La₃KTeSe₂ (P4/nmm, #129); r2SCAN+rVV10; net magnetic moment: 0.00 μB/atom
Al₂ZnMgO₅ (P3m1, #156); r²SCAN; net magnetic moment: 0.00 μB/atom
RbPd2Ge2 (I4/mmm); r2SCAN+rVV10; density: 6.23 g/cm³; energy above competing phases: 92 meV/atom; cohesive energy: 3.91 eV/atom; states at Fermi level: 0.44 per eV per atom
KSr2Ir6Ge2Si2As2 (I4/mmm), (001) surface; r²SCAN; surface energy: 0.34 J/m2